Computed values

LAK on r2SCAN geometries predicts that a Zn atom (neighbours O at 1.90, 1.91 and 1.98 Å; H at 1.70 Å; nearest metal Ga at 2.94 Å; 1.7 Å from the defect) at an O vacancy holding one H (charge -1; as H on metal; the missing O was bonded to 1 In, 1 Ga and 1 Zn; nearest metals Zn at 2.0 Å, In at 2.1 Å, Ga at 2.2 Å, Ga at 2.6 Å and Ga at 2.9 Å) in amorphous InGaZnO4 (remark: such values missed their lab check; a learned potential made the glass; it may ionize in a larger cell; metals trap two of the electrons, and in HSE06 such forms are almost never as stable as charge +1; the sign means little, as η is near 1) has a ⁶⁷Zn quadrupolar coupling constant C_Q of 15.6 MHz and a quadrupolar asymmetry parameter η_Q of 0.94.